First-principles data

[r²SCAN with spin-orbit coupling] IrLaSi [P2₁3, #198]: mean spin splitting at the Fermi level in r2SCAN = 82 meV
[r²SCAN with spin-orbit coupling] GeLaPt [I4₁md, #109]: mean spin splitting at the Fermi level in r2SCAN = 144 meV